Simulation summary

NH₂NH on Ir(111) in the presence of preadsorbed EtCp (1.9 ligands/nm²), 1.61 nm² cell by RPBE//rev-vdW-DF2 (remark: the same calculation in rev-vdW-DF2 missed its lab check on clean surfaces; the clean surface's cell may differ in width) => E_ads − E_ads(clean surface), positive if weaker 0.45 eV
CH₂ on Cp-precovered Ru(0001) (1.9 Cp/nm²), 1.59 nm² cell by optB88-vdW//rev-vdW-DF2 (remark: the same calculation in rev-vdW-DF2 missed its lab check on clean surfaces; the clean surface's cell may differ in width) => E_ads − E_ads(clean surface), positive if weaker 0.09 eV
CH₃CH₂OH on acac-precovered Rh(111) (1.9 acac/nm²), 1.57 nm² cell, acac: acetylacetonate by optB88-vdW//rev-vdW-DF2 (remark: the same calculation in rev-vdW-DF2 missed its lab check on clean surfaces; the clean surface's cell may differ in width) => E_ads − E_ads(clean surface), positive if weaker -0.20 eV
Mo(CH₂CHCHCH₂) adsorbed on O-precovered Mo(110) with 8.0 O atoms per nm², 1.12 nm² cell by r2SCAN+rVV10//rev-vdW-DF2 (remark: the same calculation in rev-vdW-DF2 missed its lab check on clean surfaces; it binds differently on the clean surface) => E_ads − E_ads(clean surface), positive if weaker 1.68 eV